When Cd_Ca (18-fold site) in intermetallic Ca3Pt4Zn7 [P-1] (1/6 substitution) is calculated with PBEsol, the substitution energy is 1.67 eV.